Computed values

[B3LYP-D4/C-PCM] first transition state of Al-As bond breaking in the aqueous etching of AlAs by H3PO4 (modeled with the Al(OH)2(H2O)-AsH2 cluster), 3 further explicit waters, etchant at 1 mol/L, a path on which the metal first binds the new group; at this point: Al-O forms: Al–As distance to the leaving group = 2.438 Å, imaginary frequency (absolute value) = 72 cm^-1, bond-forming Al–O distance = 2.674 Å, ∠(forming bond, bond to LG) = 82 degrees